LDA run on SnO2 (space group P-3m1) (remark: doubtful) finished: hole effective mass (harmonic mean over directions) = 2.990 mₑ
HISS run on ordered InTe0.25S0.75 (space group Fmm2) finished: hole effective mass (harmonic mean over directions) = 0.406 mₑ
AM05 run on Cd6S5Se (space group C222) finished: hole effective mass (harmonic mean over directions) = 0.279 mₑ
WC run on BaCaAl4O8 (barium calcium aluminum oxide) (space group Pm) (remark: doubtful) finished: hole effective mass (harmonic mean over directions) = 2.594 mₑ